Simulation summary

WSi2 (space group I4/mmm), C11b structure, in uniaxial strain normal to (110), lateral lattice held by DFT-r2SCAN -> elastic strain energy per atom under a tensile strain of 1.2% 2.9 meV/atom, elastic strain energy per atom under a tensile strain of 3% 17.5 meV/atom, elastic strain energy per atom under a tensile strain of 6% 64.7 meV/atom, elastic strain energy per atom under a tensile strain of 9% 134.0 meV/atom
InP (space group F-43m), ordered alloy with S on 1 of 8 P sites, neutral In8P7S cell of symmetry F-43m, in shear on (111) along [11-2], other stresses relaxed by DFT-r2SCAN -> strain energy at 1.4% shear strain 0.3 meV/atom, strain energy at 3.5% shear strain 1.9 meV/atom, strain energy at 7% shear strain 7.0 meV/atom, strain energy at 10.5% shear strain 14.7 meV/atom, strain energy at 14% shear strain 24.3 meV/atom, strain energy at 17.5% shear strain 35.3 meV/atom